Relaxed structures from a DFT study of interstitial Si in Ga7AlAs8 (F-43m)

They can include metastable forms and reference structures, such as a clean host or a free molecule. Learned potentials proposed many of the starting structures, and made any amorphous part.

A periodic cell (Al4As32Ga28Si, charge +1, atomic moments summing to 0.6 μB), relaxed in r2SCAN with forces of up to 0.19 eV/Å left:
65
Lattice="0 11.3396 0 -11.3396 0 0 0 0 11.3396" pbc="T T T"
Al -5.647 0.027 0.042
Ga -0.021 0.002 0.001
Ga -2.862 2.841 0.027
Ga -8.493 2.878 0.024
Ga -5.669 5.69 0.013
Al -0.002 5.721 0.045
Ga -8.517 8.507 0.025
Ga -2.837 8.528 0.012
As -7.093 1.44 1.425
As -1.415 1.442 1.412
As -9.923 4.281 1.429
As -4.254 4.277 1.426
As -7.083 7.109 1.421
As -1.424 7.125 1.438
As -9.923 9.946 1.412
As -4.245 9.94 1.436
Ga -2.834 0.02 2.834
Ga -5.66 2.845 2.821
Ga -0.026 2.875 2.827
Ga -8.518 5.717 2.824
Ga -2.844 5.701 2.839
Ga -5.664 8.517 2.84
Ga -0.004 8.532 2.838
Ga -8.493 11.335 2.827
As -9.933 1.433 4.223
As -4.262 1.435 4.249
As -7.032 4.337 4.205
As -1.434 9.933 4.246
As -1.444 4.274 4.252
As -9.934 7.102 4.256
As -4.256 7.107 4.261
As -7.088 9.924 4.251
Ga -8.423 2.938 5.565
Ga -2.89 2.883 5.663
Al -5.658 5.714 5.693
Ga -0.053 5.707 5.657
Ga -8.491 8.488 5.661
Ga -2.844 8.517 5.669
Ga -5.652 11.319 5.654
Al -0.041 11.324 5.658
As -7.042 1.435 7.088
Si -9.863 1.531 7.132
As -1.462 1.467 7.084
As -9.937 4.319 7.094
As -4.27 4.291 7.106
As -7.085 7.103 7.102
As -1.427 7.124 7.091
As -9.903 9.908 7.088
As -4.238 9.938 7.088
Ga -2.849 0.014 8.524
Ga -5.657 2.874 8.547
Ga -8.499 5.714 8.548
Ga -2.861 5.728 8.506
Ga -5.645 8.51 8.503
Ga -0.005 8.511 8.522
Ga -0.135 2.972 8.602
Ga -8.39 11.239 8.582
As -9.913 1.448 9.923
As -4.255 1.434 9.939
As -7.086 4.286 9.94
As -9.932 7.113 9.947
As -4.259 7.114 9.941
As -1.424 9.935 9.92
As -1.49 4.356 10.004
As -7.014 9.884 9.997

A periodic cell (Al4As32Ga28Si), relaxed in r2SCAN with forces of up to 0.24 eV/Å left:
65
Lattice="0 11.3396 0 -11.3396 0 0 0 0 11.3396" pbc="T T T"
Ga -2.892 8.57 0.003
Ga -5.68 5.617 0.051
Ga -8.487 2.854 0.785
As -4.36 10.076 1.273
As -1.361 1.456 1.389
As -7.069 7.111 1.409
As -1.418 7.157 1.387
As -9.855 9.992 1.387
As -4.206 4.259 1.457
As -10.015 4.426 1.592
As -6.857 1.457 1.859
Ga -2.845 0.008 2.737
Ga -2.802 5.733 2.826
Ga -11.314 8.572 2.781
Ga -5.614 8.579 2.764
Ga -0.029 2.85 2.903
Ga -8.457 5.752 2.895
Ga -8.475 11.326 2.934
Ga -5.474 2.935 3.091
As -9.923 7.14 4.219
As -4.247 7.141 4.218
As -1.438 9.947 4.184
As -9.927 1.43 4.283
As -4.119 1.401 4.328
As -7.057 4.323 4.312
As -1.43 4.289 4.269
As -7.052 9.881 4.275
Al -0.039 0.002 5.627
Ga -11.334 5.725 5.634
Ga -8.473 8.445 5.637
Ga -2.826 8.536 5.646
Ga -8.477 2.846 5.663
Ga -2.775 2.844 5.698
Al -5.639 5.744 5.678
Ga -5.638 11.336 5.656
As -9.984 9.807 6.925
As -9.913 4.305 7.027
As -4.195 4.308 7.025
As -7.067 1.411 7.057
As -1.415 1.418 7.076
As -7.066 7.1 7.108
As -1.425 7.106 7.073
As -4.241 9.92 7.101
Ga -8.553 11.161 8.268
Ga -5.58 2.885 8.42
Ga -0.055 2.928 8.374
Ga -2.829 0.012 8.508
Ga -8.523 5.692 8.481
Ga -2.83 5.698 8.501
Ga -5.656 8.503 8.528
Ga -0.01 8.507 8.49
As -10.04 1.302 9.531
As -7.084 4.245 9.843
As -4.226 1.469 9.899
As -1.402 4.278 9.906
As -9.925 7.099 9.911
As -4.268 7.062 9.944
As -7.125 9.928 9.865
As -1.406 9.934 9.911
Si -7.874 1.926 10.159
Al -5.943 0.299 11.201
Ga -11.279 0.049 11.278
Ga -2.807 2.854 11.333
Al -0.017 5.717 11.317
Ga -8.488 8.51 11.312

A periodic cell (Al4As32Ga28Si), relaxed in r2SCAN with forces of up to 0.24 eV/Å left:
65
Lattice="0 11.3396 0 -11.3396 0 0 0 0 11.3396" pbc="T T T"
Al -0.006 5.664 0.015
Ga -8.487 8.542 0.014
Ga -2.804 8.51 0.042
Al -5.642 11.33 0.001
Ga -8.488 2.774 0.064
As -7.076 1.326 1.426
As -1.401 1.421 1.401
As -9.908 4.245 1.405
As -4.217 4.231 1.399
As -7.065 7.096 1.392
As -1.447 7.066 1.407
As -4.249 9.912 1.431
As -9.925 9.961 1.392
Ga -0.078 8.54 2.721
Ga -5.636 2.748 2.76
Ga -11.324 2.835 2.819
Ga -8.494 5.677 2.803
Ga -2.859 5.662 2.848
Ga -2.824 11.338 2.816
Ga -5.673 8.493 2.853
Ga -8.501 11.295 2.874
As -7.013 4.196 4.121
As -10.006 7.146 4.07
As -9.909 1.418 4.245
As -4.229 1.392 4.232
As -1.42 4.236 4.229
As -1.416 9.927 4.229
As -4.283 7.065 4.289
As -7.111 9.861 4.312
Al -0.004 0.014 5.641
Ga -8.43 2.837 5.586
Al -5.659 5.546 5.647
Ga -0.018 5.737 5.555
Ga -2.788 2.777 5.657
Ga -2.834 8.508 5.655
Ga -8.722 8.557 5.677
Ga -5.662 11.331 5.652
Si -8.082 6.368 6.224
As -4.175 4.193 7.043
As -9.807 4.383 6.961
As -7.058 1.434 7.062
As -1.346 1.441 7.071
As -1.398 7.105 7.061
As -9.973 10.006 7.123
As -4.201 9.973 7.077
As -6.354 6.58 7.836
Ga -2.777 0.046 8.504
Ga -8.5 0.067 8.489
Ga -5.622 2.832 8.487
Ga -11.276 2.925 8.456
Ga -2.825 5.685 8.475
Ga -0.011 8.53 8.501
Ga -5.572 8.687 8.63
Ga -8.509 5.655 8.746
As -4.23 1.413 9.925
As -9.908 1.473 9.9
As -1.389 4.282 9.887
As -1.415 9.933 9.935
As -7.112 9.996 9.933
As -7.051 4.16 10.014
As -9.95 7.141 9.975
As -4.168 7.122 9.957
Ga -11.324 0.037 11.298
Ga -2.792 2.842 11.307
Ga -5.614 5.675 11.338

A periodic cell (Al8As64Ga56Si), relaxed in r2SCAN:
129
Lattice="-11.3396 0 11.3396 0 11.3396 11.3396 -11.3396 11.3396 0" pbc="T T T"
As -1.434 1.413 1.424
As -4.248 4.256 1.421
As -7.068 7.095 1.431
As -9.923 9.925 1.412
Ga -5.66 2.841 2.847
Ga -0.014 2.829 2.844
Ga -8.469 5.679 2.869
As -9.936 7.089 4.24
As -12.751 9.924 4.248
As -7.09 9.927 4.248
As -4.238 1.442 4.287
As -7.09 4.246 4.26
As -1.418 4.266 4.273
As -4.258 7.084 4.26
As -9.916 12.763 4.252
Al -5.746 5.72 5.642
Ga -8.546 8.531 5.649
Al -11.346 11.353 5.66
Ga -14.162 14.211 5.731
As -1.18 7.217 6.948
As -7.208 1.354 7.025
As -4.506 4.176 7.039
As -9.84 15.582 7.046
As -9.943 4.257 7.079
As -12.766 7.094 7.083
As -7.156 7.104 7.072
As -15.59 9.934 7.076
As -9.939 9.94 7.085
As -4.261 9.915 7.089
As -7.065 12.743 7.081
As -12.735 12.767 7.109
Ga -11.103 14.029 8.439
Ga -5.846 2.701 8.466
Ga -8.532 5.662 8.517
Ga -17.007 8.52 8.499
Ga -11.35 8.515 8.504
Ga -5.778 8.564 8.453
Ga -14.173 11.338 8.505
Ga -8.466 11.304 8.495
Ga -13.194 16.985 8.542
Si -15.282 16.408 9.169
As -9.953 1.408 9.923
As -7.13 4.24 9.938
As -12.76 4.259 9.925
As -15.595 7.095 9.915
As -9.938 7.096 9.922
As -12.755 9.936 9.928
As -7.101 9.938 9.945
As -1.423 9.896 9.907
As -18.404 9.952 9.922
As -15.636 12.752 9.859
As -4.246 12.753 9.918
As -7.071 15.593 9.922
As -9.85 18.465 9.927
As -4.568 7.173 10.014
As -9.825 12.664 9.954
As -12.225 15.406 10.049
Ga -14.466 14.661 10.857
Ga -14.176 2.839 11.336
Ga -17.002 5.678 11.341
Al -11.355 5.685 11.342
Ga -19.797 8.539 11.349
Ga -14.189 8.524 11.333
Ga -8.567 8.549 11.343
Al -5.659 11.343 11.341
Ga -0.022 11.33 11.344
Al -16.995 11.366 11.344
Ga -14.186 19.791 11.306
Ga -8.55 2.83 11.353
Ga -11.418 11.42 11.38
Ga -8.481 14.178 11.351
Al -11.149 17.045 11.434
Ga -5.869 5.718 11.488
As -12.917 12.922 12.586
As -4.247 9.903 12.738
As -12.748 18.393 12.726
As -9.958 4.257 12.765
As -12.775 7.096 12.753
As -7.221 7.158 12.84
As -15.586 9.95 12.758
As -9.98 9.969 12.753
As -18.436 12.766 12.751
As -7.065 12.753 12.769
As -9.846 15.577 12.838
As -15.652 15.661 12.762
Ga -14.113 11.414 14.097
Ga -11.414 14.133 14.092
Ga -14.174 5.678 14.179
Ga -16.99 8.528 14.172
Ga -11.36 8.521 14.169
Ga -5.676 8.515 14.178
Ga -19.846 11.347 14.168
Ga -8.521 11.349 14.166
Ga -2.846 11.336 14.183
Ga -16.997 14.171 14.163
Ga -19.877 16.995 14.196
Ga -14.181 17.011 14.175
Ga -11.353 19.843 14.154
As -9.97 12.766 15.545
As -9.899 7.11 15.56
As -12.772 9.948 15.578
As -7.086 9.938 15.582
As -15.577 12.751 15.569
As -18.399 15.6 15.573
As -12.76 15.585 15.573
As -15.588 18.441 15.583
Ga -22.572 16.994 16.939
Ga -14.193 8.522 16.99
Ga -8.493 8.516 17.005
Ga -16.992 11.344 16.987
Ga -5.68 11.344 17.006
Al -11.354 11.359 16.995
Ga -19.787 14.164 16.972
Ga -14.188 14.186 16.997
Ga -8.564 14.177 16.968
Al -17.005 17.026 16.999
Ga -11.359 17.011 16.997
Ga -14.178 19.853 17.002
As -9.902 9.964 18.401
As -12.774 12.762 18.42
As -15.602 15.603 18.417
As -18.418 18.439 18.419
Ga -14.174 11.337 19.838
Ga -16.999 14.175 19.839
Ga -11.357 14.176 19.838
Ga -19.813 17.016 19.842
Ga -14.181 17.011 19.84
Ga -8.533 11.325 19.857
Ga -22.572 19.916 19.856

A periodic cell (Al4As32Ga28Si, charge +1, atomic moments summing to 0.6 μB), relaxed in r2SCAN with forces of up to 0.16 eV/Å left:
65
Lattice="0 11.3396 0 -11.3396 0 0 0 0 11.3396" pbc="T T T"
Ga -11.315 0.005 0.023
Al -5.695 0.037 0.004
Ga -2.82 2.883 0.018
Al -0.044 5.734 0.001
Ga -8.514 8.508 0.009
Ga -2.838 8.561 0.008
Ga -5.644 5.712 0.061
Ga -8.576 2.995 0.185
As -1.399 1.451 1.407
As -4.237 4.279 1.449
As -7.08 7.13 1.432
As -1.437 7.142 1.421
As -9.903 9.939 1.43
As -4.266 9.972 1.407
As -7.079 1.479 1.485
As -10.009 4.371 1.501
Ga -2.834 0.027 2.82
Ga -2.831 5.716 2.845
Ga -5.66 8.541 2.834
Ga -0.008 8.539 2.837
Ga -8.514 0.023 2.859
Ga -0.025 2.846 2.87
Ga -5.648 2.888 2.899
Ga -8.498 5.733 2.865
As -4.259 7.123 4.25
As -7.08 9.945 4.245
As -1.437 9.951 4.239
As -9.932 1.441 4.262
As -4.234 1.441 4.268
As -7.094 4.297 4.271
As -1.421 4.288 4.257
As -9.935 7.121 4.255
Al -0.044 0.038 5.642
Ga -8.495 8.509 5.641
Ga -8.533 2.881 5.661
Ga -2.813 2.854 5.666
Al -5.683 5.724 5.654
Ga -0.004 5.699 5.668
Ga -2.834 8.525 5.661
Ga -5.641 11.32 5.656
As -4.201 4.345 7.032
As -10.006 9.877 7
As -7.079 1.438 7.057
As -1.412 1.451 7.097
As -9.925 4.297 7.082
As -7.09 7.109 7.084
As -1.413 7.117 7.08
As -4.239 9.928 7.092
Ga -5.549 2.947 8.439
Ga -8.573 11.191 8.376
Ga -2.82 0.01 8.494
Ga -0.009 2.896 8.489
Ga -8.53 5.717 8.499
Ga -2.815 5.723 8.515
Ga -5.645 8.483 8.493
Ga -0.023 8.507 8.522
Si -7.236 1.55 9.81
As -4.217 1.446 9.926
As -9.894 1.47 9.913
As -7.087 4.32 9.945
As -1.419 4.29 9.921
As -9.938 7.114 9.931
As -4.238 7.106 9.94
As -7.08 9.893 9.9
As -1.398 9.962 9.921

A periodic cell (Al8As64Ga56Si, charge +3, atomic moments summing to 0.5 μB), relaxed in r2SCAN:
129
Lattice="-11.3396 0 11.3396 0 11.3396 11.3396 -11.3396 11.3396 0" pbc="T T T"
Ga -2.83 2.823 0.026
Ga -5.661 5.656 0.036
As -1.393 1.413 1.421
As -4.235 4.246 1.433
As -7.07 7.086 1.426
As -9.901 9.918 1.416
Ga -2.829 0.02 2.83
Ga -5.663 2.832 2.836
Ga -8.464 5.652 2.834
Ga -11.322 8.508 2.829
As -9.871 7.11 4.228
As -12.73 9.944 4.232
As -4.235 1.428 4.251
As -1.4 4.246 4.252
As -7.058 4.254 4.259
As -4.232 7.083 4.256
As -7.069 9.912 4.251
As -9.896 12.759 4.25
Ga -5.659 0.032 5.658
Ga -8.463 2.83 5.658
Ga -11.165 5.668 5.674
Al -5.647 5.675 5.671
Ga -8.465 8.505 5.684
Ga -14.163 8.645 5.701
Ga -5.662 11.304 5.684
Al -11.322 11.362 5.675
Ga -14.157 14.18 5.676
Ga -8.512 14.163 5.708
As -7.069 1.418 7.092
As -9.871 4.22 7.117
As -4.237 4.256 7.082
As -12.704 7.126 7.126
As -7.062 7.086 7.09
As -1.399 7.087 7.092
As -9.897 9.938 7.068
As -4.235 9.907 7.092
As -15.608 9.963 7.115
As -7.084 12.731 7.083
As -12.741 12.759 7.087
As -9.928 15.586 7.092
Ga -11.317 2.82 8.518
Ga -8.463 5.679 8.509
Ga -16.99 8.504 8.511
Ga -5.662 8.507 8.511
Ga -19.822 11.333 8.501
Ga -8.497 11.33 8.522
Ga -2.828 11.314 8.515
Ga -14.149 11.366 8.514
Ga -16.981 14.179 8.496
Ga -11.334 14.167 8.516
Ga -14.156 17.001 8.499
Ga -8.513 16.971 8.517
Ga -14.162 5.697 8.644
Ga -11.227 8.604 8.595
Ga -5.754 14.097 8.589
As -9.899 1.404 9.929
As -12.73 4.224 9.947
As -7.069 4.244 9.919
As -9.897 7.067 9.933
As -4.235 7.087 9.91
As -18.414 9.914 9.923
As -12.757 9.933 9.937
As -7.071 9.925 9.929
As -1.392 9.916 9.923
As -4.225 12.748 9.93
As -15.582 12.755 9.923
As -9.91 12.754 9.925
As -12.738 15.595 9.923
As -9.895 18.426 9.918
As -15.606 7.109 9.966
As -7.087 15.595 9.951
Ga -5.66 5.682 11.307
Ga -19.823 8.495 11.343
Ga -8.497 8.522 11.332
Ga -2.829 8.509 11.317
Ga -22.663 11.333 11.344
Al -16.991 11.341 11.339
Ga -11.318 11.343 11.342
Al -5.667 11.345 11.34
Ga -19.825 14.174 11.339
Ga -14.148 14.164 11.312
Ga -8.499 14.16 11.35
Al -11.321 17.01 11.322
Al -11.323 5.678 11.358
Ga -14.151 8.511 11.371
As -7.086 7.074 12.737
As -4.226 9.931 12.747
As -12.756 12.745 12.749
As -15.61 15.561 12.714
As -9.898 15.608 12.741
As -12.734 18.448 12.736
As -9.9 4.246 12.76
As -12.741 7.083 12.763
As -15.586 9.923 12.754
As -9.912 9.923 12.756
As -18.419 12.755 12.763
As -7.075 12.755 12.757
Ga -14.167 16.976 14.037
Ga -5.75 8.592 14.094
Ga -11.226 14.09 14.08
Ga -14.157 5.67 14.183
Ga -8.515 5.7 14.168
Ga -16.982 8.496 14.18
Ga -11.336 8.514 14.169
Ga -19.825 11.332 14.182
Ga -14.15 11.307 14.167
Ga -8.499 11.349 14.16
Ga -22.659 14.175 14.181
Ga -16.991 14.166 14.172
As -9.928 7.09 15.587
As -12.738 9.92 15.6
As -7.088 9.945 15.603
As -15.609 12.712 15.566
As -9.898 12.746 15.609
As -18.416 15.609 15.616
As -12.709 15.563 15.563
As -15.645 18.411 15.61
Ga -14.155 8.497 17.008
Ga -8.515 8.511 16.977
Al -11.322 11.327 17.007
Ga -14.167 14.04 16.979
Ga -22.675 17.009 17.01
Si -17.09 17.012 17.009
Al -14.068 17.014 17.01
As -9.9 9.916 18.428
As -15.642 15.619 18.403
As -18.42 18.403 18.409
As -12.734 12.736 18.455
Ga -22.656 19.837 19.842

A periodic cell (Al8As64Ga56Si, charge +2), relaxed in r2SCAN:
129
Lattice="-11.3396 0 11.3396 0 11.3396 11.3396 -11.3396 11.3396 0" pbc="T T T"
Ga -0.006 0.006 0.009
Ga -2.831 2.837 0.007
Ga -5.662 5.663 0.01
As -1.417 1.42 1.423
As -4.249 4.251 1.424
As -7.088 7.08 1.419
As -9.929 9.921 1.419
Ga -5.666 2.838 2.841
Ga -0.007 2.837 2.838
Ga -8.5 5.665 2.849
Ga -2.834 5.664 2.839
Ga -11.345 8.509 2.849
Ga -14.172 11.344 2.839
Ga -5.687 8.474 2.862
Ga -8.535 11.324 2.863
As -4.25 1.42 4.254
As -7.079 4.255 4.258
As -1.415 4.256 4.258
As -9.92 7.09 4.252
As -4.245 7.08 4.262
As -12.755 9.932 4.257
As -7.106 9.904 4.254
As -9.931 12.766 4.261
Ga -5.663 0.006 5.667
Ga -8.5 2.847 5.668
Ga -2.835 2.837 5.665
Ga -11.32 5.689 5.691
Al -5.671 5.67 5.672
Ga -14.162 8.509 5.667
Ga -8.517 8.494 5.689
Ga -2.85 8.474 5.706
Al -11.339 11.339 5.672
Ga -5.71 11.299 5.685
Ga -8.534 14.159 5.705
Ga -11.341 17.007 5.672
As -7.088 1.416 7.082
As -9.92 4.25 7.093
As -4.245 4.259 7.082
As -12.759 7.089 7.091
As -7.08 7.087 7.087
As -1.398 7.094 7.1
As -15.593 9.921 7.083
As -9.923 9.93 7.089
As -4.247 9.928 7.097
As -12.751 12.765 7.081
As -7.081 12.763 7.097
As -9.915 15.611 7.101
Ga -11.344 2.847 8.512
Ga -5.687 2.861 8.475
Ga -14.162 5.665 8.512
Ga -8.515 5.688 8.495
Ga -2.851 5.701 8.479
Ga -16.998 8.516 8.519
Ga -11.323 8.494 8.494
Ga -5.681 8.508 8.511
Ga -14.149 11.324 8.476
Ga -8.501 11.328 8.511
Ga -2.835 11.347 8.522
Ga -19.834 11.353 8.518
Ga -11.31 14.159 8.48
Ga -5.661 14.173 8.523
As -12.663 15.687 9.845
As -9.93 1.416 9.925
As -12.754 4.255 9.934
As -7.105 4.253 9.906
As -15.594 7.08 9.924
As -9.924 7.087 9.931
As -4.248 7.094 9.931
As -18.423 9.928 9.93
As -12.757 9.904 9.905
As -7.08 9.929 9.932
As -1.414 9.925 9.928
As -15.581 12.77 9.888
As -9.916 12.762 9.931
As -4.25 12.759 9.936
As -7.083 15.595 9.929
As -9.903 18.446 9.934
Ga -14.064 14.282 11.17
Ga -8.536 2.862 11.324
Al -11.339 5.67 11.34
Ga -5.71 5.682 11.303
Ga -14.148 8.473 11.324
Ga -8.502 8.508 11.33
Ga -2.836 8.52 11.35
Al -17.016 11.332 11.333
Ga -11.326 11.299 11.303
Al -5.665 11.344 11.347
Ga -19.833 8.515 11.354
Ga -8.49 14.173 11.351
Al -11.301 17.047 11.365
As -9.93 4.26 12.767
As -12.75 7.079 12.767
As -7.081 7.094 12.764
As -15.579 9.886 12.771
As -9.915 9.928 12.766
As -4.251 9.932 12.762
As -18.462 12.771 12.771
As -12.752 12.758 12.763
As -7.076 12.758 12.762
As -15.589 15.596 12.764
As -9.915 15.591 12.757
As -12.757 18.433 12.755
Si -15.471 12.875 12.897
Ga -8.534 5.703 14.161
Ga -11.307 8.474 14.162
Ga -5.662 8.52 14.176
Ga -8.49 11.348 14.177
Ga -11.319 14.206 14.208
Ga -14.143 17.031 14.209
Ga -14.055 11.158 14.291
Ga -17.186 14.291 14.292
As -9.915 7.095 15.616
As -7.085 9.925 15.599
As -15.588 12.76 15.599
As -9.917 12.755 15.595
As -12.739 15.611 15.612
As -15.596 18.433 15.595
As -12.657 9.837 15.696
As -18.512 15.692 15.694
Ga -14.142 14.207 17.033
Ga -19.831 19.857 17.027
Al -11.298 11.362 17.054
Al -16.987 17.05 17.053
As -12.757 12.754 18.435
As -15.595 15.592 18.437
As -9.902 9.93 18.451
As -18.419 18.447 18.45
Ga -19.831 17.022 19.862
Ga -22.665 19.857 19.86

A periodic cell (Al8As64Ga56Si, charge +4), relaxed in r2SCAN:
129
Lattice="-11.3396 0 11.3396 0 11.3396 11.3396 -11.3396 11.3396 0" pbc="T T T"
Ga -2.814 2.834 0.033
Ga -5.646 5.66 0.045
As -1.378 1.416 1.419
As -4.22 4.253 1.432
As -7.063 7.097 1.42
As -9.9 9.922 1.415
Ga -2.818 0.033 2.835
Ga -5.645 2.842 2.84
Ga -8.444 5.658 2.836
Ga -11.316 8.513 2.827
As -1.394 4.252 4.249
As -9.863 7.118 4.22
As -12.729 9.938 4.232
As -7.065 9.917 4.241
As -9.895 12.761 4.245
As -4.223 1.436 4.253
As -7.048 4.258 4.26
As -4.226 7.084 4.254
Ga -5.647 0.044 5.657
Ga -8.445 2.835 5.66
Ga -11.139 5.67 5.669
Al -5.628 5.671 5.668
Ga -0.002 5.671 5.666
Ga -8.446 8.502 5.68
Ga -14.159 8.654 5.721
Ga -5.647 11.293 5.677
Al -11.322 11.366 5.675
Ga -14.152 14.195 5.67
Ga -8.518 14.17 5.705
As -7.062 1.419 7.096
As -9.865 4.22 7.118
As -4.228 4.256 7.083
As -12.698 7.115 7.114
As -7.047 7.079 7.081
As -1.396 7.087 7.084
As -9.882 9.938 7.057
As -4.222 9.907 7.086
As -15.608 9.971 7.123
As -7.073 12.734 7.063
As -12.742 12.77 7.077
As -9.93 15.593 7.083
Ga -11.312 2.823 8.517
Ga -8.447 5.679 8.503
Ga -16.989 8.514 8.512
Ga -5.647 8.501 8.498
Ga -19.822 11.339 8.499
Ga -8.488 11.336 8.525
Ga -2.815 11.306 8.504
Ga -14.143 11.381 8.51
Ga -16.975 14.185 8.492
Ga -11.336 14.174 8.505
Ga -14.153 17.007 8.484
Ga -8.519 16.972 8.506
Ga -11.19 8.625 8.624
Ga -5.771 14.044 8.632
Ga -14.158 5.723 8.655
As -9.898 1.411 9.926
As -12.729 4.232 9.935
As -7.063 4.242 9.918
As -9.882 7.06 9.938
As -4.225 7.085 9.903
As -18.417 9.919 9.92
As -12.762 9.937 9.936
As -7.056 9.92 9.914
As -1.38 9.918 9.921
As -4.198 12.741 9.937
As -15.585 12.757 9.92
As -9.909 12.767 9.914
As -12.743 15.6 9.909
As -7.073 15.615 9.942
As -9.895 18.434 9.915
As -15.609 7.124 9.971
Ga -5.647 5.679 11.294
Ga -19.823 8.499 11.341
Ga -8.486 8.532 11.333
Ga -2.819 8.502 11.305
Ga -22.656 11.336 11.34
Al -16.988 11.34 11.337
Ga -11.303 11.343 11.336
Al -5.665 11.341 11.339
Ga -19.823 14.178 11.336
Ga -14.144 14.167 11.297
Ga -8.486 14.155 11.343
Al -11.322 17.003 11.31
Al -11.32 5.675 11.363
Ga -14.143 8.512 11.38
As -7.074 7.068 12.731
As -4.199 9.938 12.74
As -12.762 12.743 12.741
As -15.607 15.555 12.709
As -9.883 15.623 12.74
As -12.727 18.447 12.739
As -9.893 4.246 12.761
As -12.738 7.079 12.765
As -15.586 9.922 12.755
As -9.91 9.921 12.761
As -18.417 12.757 12.757
As -7.055 12.767 12.76
Ga -5.768 8.631 14.045
Ga -14.156 16.958 14.022
Ga -8.484 11.347 14.149
Ga -11.188 14.053 14.052
Ga -14.151 5.673 14.19
Ga -8.517 5.708 14.167
Ga -16.975 8.493 14.184
Ga -11.335 8.509 14.169
Ga -19.824 11.336 14.178
Ga -14.144 11.298 14.165
Ga -22.657 14.183 14.182
Ga -16.991 14.165 14.163
As -9.93 7.087 15.589
As -12.74 9.914 15.598
As -7.074 9.945 15.61
As -15.608 12.708 15.553
As -9.882 12.741 15.619
As -18.416 15.609 15.607
As -12.697 15.563 15.561
As -15.635 18.386 15.632
Ga -14.151 8.489 17.005
Ga -8.518 8.509 16.969
Al -11.32 11.314 17.003
Ga -14.155 14.021 16.955
Si -17.101 17.012 17.007
Al -14.06 17.004 17.01
As -9.893 9.916 18.432
As -12.726 12.742 18.447
As -15.635 15.634 18.383
As -18.417 18.411 18.409
Ga -22.659 19.833 19.832

A periodic cell (Al8As64Ga56Si), relaxed in r2SCAN with forces of up to 0.13 eV/Å left:
129
Lattice="-11.3396 0 11.3396 0 11.3396 11.3396 -11.3396 11.3396 0" pbc="T T T"
Ga -8.502 8.505 0.003
As -1.39 1.423 1.426
As -4.244 4.256 1.408
As -7.082 7.1 1.421
As -9.895 9.926 1.459
Ga -11.395 14.153 2.946
Ga -8.565 11.199 3.094
As -4.234 1.41 4.223
As -7.08 4.256 4.23
As -9.927 7.088 4.248
As -4.252 7.137 4.2
As -1.436 4.278 4.276
As -12.756 9.917 4.27
As -7.061 9.822 4.366
As -9.963 12.746 4.358
Al -5.661 5.706 5.603
Ga -14.146 14.159 5.637
Ga -8.515 8.455 5.723
Al -11.373 11.318 5.736
Ga -5.656 11.324 5.715
Ga -8.507 14.171 5.733
Ga -11.341 17.016 5.696
As -7.067 1.398 7.034
As -9.936 4.254 7.015
As -4.167 4.319 6.954
As -12.759 7.083 7.086
As -7.066 7.076 7.08
As -1.422 7.108 7.091
As -15.6 9.924 7.087
As -9.929 9.899 7.117
As -4.23 9.91 7.126
As -7.078 12.744 7.123
As -12.778 12.757 7.112
As -9.93 15.603 7.122
Ga -5.513 2.863 8.307
Ga -8.554 5.701 8.407
Ga -14.168 5.681 8.527
Ga -2.826 5.676 8.492
Ga -17.012 8.519 8.527
Ga -11.358 8.494 8.528
Ga -5.665 8.488 8.521
Ga -14.187 11.337 8.523
Ga -8.511 11.324 8.526
Ga -2.808 11.339 8.529
Ga -11.355 14.177 8.523
Ga -5.655 14.176 8.525
Ga -8.505 17.027 8.527
As -6.978 4.322 9.616
As -9.932 1.364 9.699
As -12.741 4.245 9.923
As -15.588 7.103 9.935
As -9.916 7.066 9.919
As -4.256 7.059 9.937
As -18.48 9.922 9.89
As -12.779 9.914 9.937
As -7.082 9.909 9.934
As -4.242 12.749 9.937
As -15.585 12.808 9.882
As -9.926 12.759 9.93
As -12.766 15.608 9.929
As -7.084 15.595 9.931
As -9.935 18.439 9.935
As -1.368 9.946 9.951
Si -19.091 13.523 10.233
Al -17.375 11.709 11.162
Ga -14.16 2.831 11.344
Ga -17.009 5.683 11.339
Al -11.347 5.675 11.329
Ga -8.507 8.491 11.339
Ga -11.353 11.34 11.334
Al -5.664 11.33 11.344
Ga -14.173 14.171 11.332
Ga -8.506 14.177 11.345
Ga -17.042 16.947 11.326
Al -11.345 17.015 11.341
Ga -14.155 19.837 11.334
Ga -14.248 8.573 11.386
Ga -22.597 11.381 11.362
Ga -19.801 14.139 12.279
As -15.748 10.085 12.616
As -12.773 7.108 12.734
As -9.93 9.915 12.744
As -4.242 9.908 12.746
As -7.082 12.752 12.748
As -7.102 7.051 12.751
As -12.774 12.749 12.753
As -15.63 15.544 12.772
As -9.93 15.597 12.752
As -12.765 18.413 12.766
As -10.053 4.372 12.983
As -18.315 12.582 13.301
Ga -16.984 8.579 14.109
Ga -14.247 11.317 14.113
Ga -14.174 5.688 14.161
Ga -11.355 8.506 14.164
Ga -8.506 11.33 14.156
Ga -11.35 14.17 14.159
Ga -5.662 14.174 14.158
Ga -14.207 16.997 14.163
Ga -8.506 17.013 14.164
Ga -16.999 19.817 14.152
Ga -11.353 19.842 14.176
Ga -14.157 22.658 14.162
Ga -19.83 17.064 14.283
Ga -16.917 14.208 14.396
As -12.799 9.929 15.54
As -9.943 7.115 15.622
As -7.081 9.901 15.558
As -9.93 12.748 15.566
As -12.778 15.584 15.574
As -15.601 18.416 15.602
As -15.514 12.732 15.69
As -18.429 15.623 15.688
Ga -14.176 8.515 16.995
Al -11.373 11.335 16.95
Ga -5.655 11.321 16.962
Ga -8.49 14.156 16.969
Ga -11.368 17.015 16.97
Ga -19.826 19.829 16.989
Ga -14.184 19.841 17.015
Ga -14.137 14.18 17.059
Al -16.997 17.033 17.068
As -9.978 9.861 18.312
As -12.741 12.739 18.426
As -15.576 15.597 18.455
As -18.427 18.445 18.451
Ga -8.535 11.216 19.686
Ga -11.335 8.513 19.839
Ga -11.359 14.211 19.777
